Simulation summary

Hf2NbVN4 (space group P-1), P-1 order with 60% unlike pairs
functional: PBEsol
density of states within about 0.4 eV of the Fermi level: 0.279 states/eV per atom
energy relative to the Cm order: -1.161 meV/atom

Li$_3$MgIr$_4$Zn$_4$ (space group Cm, monoclinic)
functional: OFR2
density of states within about 0.4 eV of the Fermi level: 0.601 states/eV per atom

Pu3Sn (space group P4mm), +1% biaxial strain in the (100) plane
functional: r²SCAN
density of states within about 0.4 eV of the Fermi level: 1.798 states/eV per atom
largest spin moment on one atom: 5.447 μB
energy relative to the unstrained cell: 0.169 meV/atom
mean in-plane stress, positive in tension: 0.641 GPa

Fe2Mo (space group P63/mmc)
functional: PBEsol
remark: doubtful
density of states within about 0.4 eV of the Fermi level: 1.229 states/eV per atom
spin polarisation near the Fermi level: 9.72 %
largest spin moment on one atom: 1.018 μB

TiCuPd (space group P6/mmm, hexagonal)
functional: TM
density of states within about 0.4 eV of the Fermi level: 1.022 states/eV per atom

Co7AuIn4 (space group P-6m2)
functional: AM05
density of states within about 0.4 eV of the Fermi level: 1.420 states/eV per atom
spin polarisation near the Fermi level: -73.72 %
largest spin moment on one atom: 1.714 μB

Co$_6$VSi$_4$ (space group P$\bar{6}$m2, hexagonal)
functional: PBEsol
density of states within about 0.4 eV of the Fermi level: 0.976 states/eV per atom
spin polarisation near the Fermi level: 23.51 %
largest spin moment on one atom: 0.991 μB

PtPdSb$_4$ (space group R$\bar{3}$m, rhombohedral)
functional: r²SCAN
density of states within about 0.4 eV of the Fermi level: 0.326 states/eV per atom
energy relative to the P4/mmm order: 1.331 meV/atom

HfZrTiN$_3$ (space group P2/m, monoclinic)
functional: LAK
density of states within about 0.4 eV of the Fermi level: 0.340 states/eV per atom

PuGe$_2$ (space group C2/c, monoclinic), +1.5% uniaxial strain along [001]
functional: HSE06
density of states within about 0.4 eV of the Fermi level: 0.345 states/eV per atom
largest spin moment on one atom: 4.920 μB

Ni$_5$Al$_6$ (space group Immm, orthorhombic)
functional: vdW-DF-cx
density of states within about 0.4 eV of the Fermi level: 0.401 states/eV per atom

Ni2In-type Mn2Sn (space group P63/mmc), spins ferromagnetic
functional: r2SCAN-L
density of states within about 0.4 eV of the Fermi level: 0.621 states/eV per atom
spin polarisation near the Fermi level: -21.36 %
largest spin moment on one atom: 3.267 μB

TiSn$_3$S$_7$Te (space group P3m1, trigonal), +2.4% uniaxial strain along [11-20], other dimensions held
functional: LDA
remark: doubtful: the average over energy may be far from the value at the Fermi level itself, and can even change the other way
density of states within about 0.4 eV of the Fermi level: 0.309 states/eV per atom

MnPdNi$_4$ (space group F$\bar{4}$3m, cubic), spins tetrahedral
functional: PBEsol
density of states within about 0.4 eV of the Fermi level: 1.375 states/eV per atom
largest spin moment on one atom: 3.668 μB
energy relative to the parallel start: 24.78 meV per Mn atom

Ti5Ni3Pd3Al (space group Imm2), at 6 GPa
functional: MS-PBEl
density of states within about 0.4 eV of the Fermi level: 1.009 states/eV per atom

Cu2PbSeS2 (space group Cc)
functional: LDA
density of states within about 0.4 eV of the Fermi level: 0.538 states/eV per atom